crystal, case, method, remark, result
the aqueous reaction HF + Ge(OH)(OGeH3)3 → GeH3(OH) + GeF(OH)(OGeH3)2, "undissociated molecules at 1 mol/L in pure water, no explicit solvent", ωB97M-V/C-PCM//B3LYP-D4, checked against only a few measurements, G(products) − G(reactants) at 25 °C -22.5 kJ/mol
reaction HF + Sn(OH)3(OSnF3) → SnF4 + Sn(OH)4 in aqueous solution, "undissociated molecules at 1 mol/L in pure water, no explicit solvent", r2SCAN-D4/SMD//B3LYP-D4, checked against only a few measurements; the continuum hydrates HF too weakly, G(products) − G(reactants) at 25 °C -11.1 kJ/mol
the aqueous reaction S(O)2(OH)(OOH) + H16OSi10 (SMILES O[Si]12[SiH2][SiH]3[SiH2][SiH]([SiH2][SiH]([SiH2]3)[SiH2]1)[SiH2]2) → H2SO4 + H16O2Si10 (SMILES O[Si]12O[SiH2][SiH]3[SiH2][SiH]([SiH2][SiH]([SiH2]3)[SiH2]1)[SiH2]2), "undissociated molecules at 1 mol/L in pure water, no explicit solvent", LC-ωPBE-D3(BJ)/SMD//B3LYP-D4, checked against only a few measurements, G(products) − G(reactants) at 25 °C -513.8 kJ/mol
reaction in water with reactants Si(CH3)2(OSiH3)(CH2CH2CF3) and H3PO4 and products Si(CH3)2(CH2CH2CF3)(OP(O)(OH)2) and SiH3(OH), "undissociated molecules at 1 mol/L in pure water, no explicit solvent", ωB97M-V/SMD//B3LYP-D4, checked against only a few measurements, G(products) − G(reactants) at 25 °C 3.8 kJ/mol; electronic energy difference ΔE_el (products minus reactants) -6.2 kJ/mol